r2SCAN + SOC predicts that Fe₆ZnP₄ (space group Amm2, No. 38) has a spin-only magnetisation of 0.53 T.